Simulation summary

the gas-phase dissociative ionization e⁻ + Co(CO)(NO)(PH3) → Co(NO)(PH3) + CO⁺ + 2 e⁻ by CCSD(T)//ωB97X-D3(BJ) (remark: not checked against measurements; some of this molecule's thresholds have a large triples correction) -> 0 K thermochemical limit for the reaction 15.81 eV
single W adatom on the Cu(100) surface whose outermost layer is one-quarter In by RPBE (remark: not checked against measurements; the adatom is metastable, as it's lower once it enters or rearranges the surface; it may sink or react before it hops; functionals disagree on its spin; the added element's arrangement is assumed) -> hopping diffusion barrier E<sub>hop</sub> along the lowest-barrier direction 0.460 eV, exchange-mechanism migration barrier of the adatom at the surface 0.000 eV